DFT results

Formula, Case, Functional, Remark, "Arrhenius activation energy Ea,des for desorption of the intact molecule, T = 400 °C [eV]", log10(k_des/s⁻¹) for molecular desorption at 250 °C, log10(k_des/s⁻¹) for molecular desorption at 400 °C, log10(k_des/s⁻¹) for molecular desorption at 550 °C
amorphous SiO2 with 4.1 OH per nm², "MoCl5 adsorbed on a full inhibitor layer of 2,2,6,6-tetramethyl-3,5-heptanedione (enol) (bound by Hthd + OH* → C11H19O2* + H2O; 1.4 per nm²), less one molecule per cell,, 1.45 nm² cell", transition-state theory on optB88-vdW//r2SCAN+rVV10, not checked against measurements; one patch of a glass that a learned potential made; the slab has a lower form; with estimated vibrations, 1.29, 5.1, 7.9, 9.7